| Crystal | Case | Method | Co–O nearest-neighbour bond length for charge -1 [Å] | Displacement of Co from the lattice site in charge state -1 [Å] | Co–O nearest-neighbour bond length for charge -2 [Å] | Displacement of Co from the lattice site in charge state -2 [Å] |
|---|---|---|---|---|---|---|
| cubic Dy2O3 | Co on Dy's site, on the 8a site with 6 O neighbours at a mean 2.28 Å | r2SCAN meta-GGA | 2.18 | 0.10 | 1.95 | 0.94 |